Computed values

Calculations on ScCu3In2O6 (space group C2/m) with r²SCAN+D3(BJ)-ATM yield a mean atomic volume of 13.3 Å³/atom.